Calculated properties

Formula; Symmetry; Method; Result
Cd1 Ce1 Pd1; #189; r2SCAN; "cadmium 4d occupation number per atom 9.9; Cd 4d-band center vs. EF (occupied states) -8.99 eV"
C₁₂H₄₄N₄O₁₆P₄; #2; r2SCAN+rVV10; "carbon 2p occupation number per atom 3.1; normalized first moment of the occupied C 2p projected density of states about the VBM -4.19 eV; hydrogen 1s occupation number per atom 0.6; normalized first moment of the occupied H 1s projected density of states about the VBM -4.78 eV; phosphorus 3p occupation number per atom 1.2; normalized first moment of the occupied P 3p projected density of states about the VBM -5.17 eV"
Ga2 O16 P5 Rb1; #7; r2SCAN; "phosphorus 3p occupation number per atom 1.1; normalized first moment of the occupied P 3p projected density of states about the VBM -5.69 eV; oxygen 2p occupation number per atom 5.0; normalized first moment of the occupied O 2p projected density of states about the VBM -3.01 eV"
Au5 Ga1 Pd6; #71; r2SCAN; "palladium 4d occupation number per atom 9.4; Pd 4d-band center vs. EF (occupied states) -2.37 eV; gold 5d occupation number per atom 9.7; Au 5d-band center vs. EF (occupied states) -3.89 eV; gallium 4s occupation number per atom 1.2; Ga 4s-band center vs. EF (occupied states) -6.94 eV"
Cu4Sb; I4/m; r2SCAN; "copper 3d occupation number per atom 9.8; Cu 3d-band center vs. EF (occupied states) -3.38 eV; antimony 5s occupation number per atom 1.7; Sb 5s-band center vs. EF (occupied states) -10.23 eV; antimony 5p occupation number per atom 4.0; Sb 5p-band center vs. EF (occupied states) -4.72 eV"
As1 Na1 Se3 Sn1; #11; r2SCAN+rVV10; "tin 5s occupation number per atom 1.8; normalized first moment of the occupied Sn 5s projected density of states about the VBM -5.90 eV; tin 5p occupation number per atom 1.8; arsenic 4s occupation number per atom 1.9; normalized first moment of the occupied As 4s projected density of states about the VBM -10.60 eV; arsenic 4p occupation number per atom 2.7"
Pu2Pt2In; P4/mbm; r2SCAN; "indium 5s occupation number per atom 1.0; In 5s-band center vs. EF (occupied states) -5.63 eV; indium 5p occupation number per atom 1.8; In 5p-band center vs. EF (occupied states) -2.55 eV"
Ca1 Ga1 O1 Sr2; #123; r2SCAN+rVV10; "gallium 4s occupation number per atom 1.6; Ga 4s-band center vs. EF (occupied states) -5.46 eV; gallium 4p occupation number per atom 3.5; Ga 4p-band center vs. EF (occupied states) -0.81 eV; oxygen 2p occupation number per atom 5.4; O 2p-band center vs. EF (occupied states) -4.38 eV"
In2 Ir3 Ti2; #166; r2SCAN; "titanium 3d occupation number per atom 2.8; Ti 3d-band center vs. EF (occupied states) -2.82 eV; iridium 5d occupation number per atom 8.0; Ir 5d-band center vs. EF (occupied states) -3.23 eV; indium 5s occupation number per atom 1.1; In 5s-band center vs. EF (occupied states) -6.52 eV"
Au1 O4 Sb1; #15; r2SCAN; "oxygen 2p occupation number per atom 4.9; normalized first moment of the occupied O 2p projected density of states about the VBM -3.03 eV"
Mg1 Ni1 O6 Y2; #148; r2SCAN+U; "yttrium 4d occupation number per atom 1.2; normalized first moment of the occupied Y 4d projected density of states about the VBM -2.66 eV; nickel 3d occupation number per atom 7.9; normalized first moment of the occupied Ni 3d projected density of states about the VBM -3.79 eV; oxygen 2p occupation number per atom 5.0; normalized first moment of the occupied O 2p projected density of states about the VBM -2.28 eV"
Ba1 I1 In1 O6; #149; r2SCAN; "iodine 5p occupation number per atom 1.4; normalized first moment of the occupied I 5p projected density of states about the VBM -5.57 eV; oxygen 2p occupation number per atom 5.0; normalized first moment of the occupied O 2p projected density of states about the VBM -2.00 eV"
Ba1 In1 La1; #129; r2SCAN; "indium 5s occupation number per atom 1.4; In 5s-band center vs. EF (occupied states) -5.02 eV; indium 5p occupation number per atom 2.8; In 5p-band center vs. EF (occupied states) -0.90 eV"
C2 Nb4 Zn1; #63; r2SCAN; "niobium 4d occupation number per atom 4.2; Nb 4d-band center vs. EF (occupied states) -2.94 eV; zinc 3d occupation number per atom 9.9; Zn 3d-band center vs. EF (occupied states) -7.50 eV; carbon 2p occupation number per atom 3.2; C 2p-band center vs. EF (occupied states) -4.34 eV"
B1 Ga2 O6 Y1; #15; r2SCAN; "yttrium 4d occupation number per atom 1.1; normalized first moment of the occupied Y 4d projected density of states about the VBM -2.44 eV; gallium 4s occupation number per atom 0.5; normalized first moment of the occupied Ga 4s projected density of states about the VBM -5.63 eV; gallium 4p occupation number per atom 0.8; normalized first moment of the occupied Ga 4p projected density of states about the VBM -3.36 eV"
Al1 Pt1 S1 Sc2; #129; r2SCAN; "sulfur 3p occupation number per atom 4.8; S 3p-band center vs. EF (occupied states) -5.26 eV"